DFT results

the reaction Ir(CH2CH)(C2H4)(acac)* → Ir(C2H4)(acac)* + CH2CH* on Ir(100) (acac: acetylacetonate) was studied in optB88-vdW//rev-vdW-DF2 (remark: this method puts whole depositions too far uphill), where its ΔE of reaction with adsorbates at infinite separation equals -0.28 eV.
Within rev-vdW-DF2, the reaction AlH2(EtCp)* → AlH(EtCp)* + H* on Al/Ru-terminated RuAl(110) (remark: this method puts whole depositions too far uphill; an adsorbate's ring lies on the surface, and has nearly left its metal) is found to have a ΔE of reaction with adsorbates at infinite separation of 0.05 eV.
The reaction O-SiH2Me* + O → O-SiH2(CH2)* + OH (hydrogen abstraction by a radical; following O-H* + SiH3Me → O-SiH2Me* + H2; the grafted Si is bonded to one O of the surface) on α-cristobalite SiO2(101) with 4.9 single silanols per nm² (1.63 nm² cell) was studied in rev-vdW-DF2//r²SCAN+rVV10 (remark: not checked against measurements), where its E_rxn (non-interacting reactants to non-interacting products) equals -0.13 eV.
HCOOH* → CHOH* + O* on Ru(0001) precovered with 0.6 cymene nm⁻² (1.59 nm² cell, cymene: p-cymene) was studied in optB88-vdW//rev-vdW-DF2 (remark: not checked against measurements; an adsorbed state may be short-lived), where its ΔE of reaction with adsorbates at infinite separation equals -0.54 eV.